DFT results

With DFT-r2SCAN, we obtain for monoclinic BBiO5Ti [C2/c] a mean Bader charge (Bi) of 2.05 e, a mean Bader charge (Ti) of 2.36 e, a mean Bader charge (B) of 2.42 e and a mean Bader charge (O) of -1.36 e.
With DFT-r2SCAN, we obtain for orthorhombic IrNi6Zn5 [Immm] a volume of 11.8 Å³ per atom.